Simulation summary

r²SCAN run on Ba3Ag4Cd4 in Immm, (112) surface finished: workfunction = 2.9 eV
r²SCAN run on Hf16Zn15CuO48 in P1 finished: rigidity modulus = 74 GPa, modulus of elasticity in tension = 198 GPa
r²SCAN run on In3Pt2Tb3 in P-62m finished: average volume per atom = 23 Å3/atom
r²SCAN run on lithium selenogallate in Pna2_1 finished: electronic dielectric permittivity εel (r2SCAN meta-GGA) = 5.28